[r2SCAN] Sn0.51Al0.38In0.11O1.755 glass (remark: a learned potential made the glass): static dielectric constant = 12.9
[r2SCAN] Si0.63Al0.37OxNy glass (N/(N+O) = 0.29) (remark: a learned potential made the glass): static dielectric constant = 6.69
[r2SCAN] Hf0.85Al0.15OxNy glass (N/(N+O) = 0.22) (remark: a learned potential made the glass): static dielectric constant = 19.6
[r2SCAN] Si0.56Al0.44OxNy glass (N/(N+O) = 0.35) (remark: a learned potential made the glass): static dielectric constant = 7.26
[r2SCAN] Ga0.54In0.26Zn0.2O1.4 glass (remark: a learned potential made the glass): static dielectric constant = 13.1
[r2SCAN] Si0.78Mg0.22OxNy glass (N/(N+O) = 0.43) (remark: a learned potential made the glass): static dielectric constant = 7.77
[r2SCAN] Si0.92Mg0.08OxNy glass (N/(N+O) = 0.05) (remark: a learned potential made the glass): static dielectric constant = 4.54
[r2SCAN] B51C14N35 glass (ρ = 2.341 g/cm³) (remark: a learned potential made the glass): static dielectric constant = 8.19